Computed values

At the PBEsol level, Al3SbP2 in Cc, #9 (remark: doubtful: it includes the strain energy of another functional's geometry) shows a mixing enthalpy with respect to F-43m AlP and F-43m AlSb of 34.99 meV per atom.
According to HSE03, Al2SbP in Cm (remark: doubtful: it includes the strain energy of another functional's geometry) has a mixing enthalpy with respect to F-43m AlP and F-43m AlSb of 46.48 meV per atom.
According to LDA, ordered AlSb0.25P0.75 in P-43m, #215 (remark: doubtful: it includes the strain energy of another functional's geometry) has a mixing enthalpy with respect to F-43m AlP and F-43m AlSb of 57.92 meV per atom.